Computed values

With HSE06 hybrid DFT, we obtain for Rh on Hf's site in monoclinic HfO2 [P21/c] (charge 0, spin 1/2, about C1 symmetry, nucleus: Hf with 7 O at 2.04 to 2.22 Å, 3.17 Å from the atom with the most spin) (remark: hardly checked against measurements for such a metal; the isotropic part lacks core polarization) an isotropic component of the ¹⁷⁷Hf hyperfine tensor of 14.4 MHz and a dipolar ¹⁷⁷Hf hyperfine coupling constant T (A∥ = a_iso + 2T) of 1.04 MHz.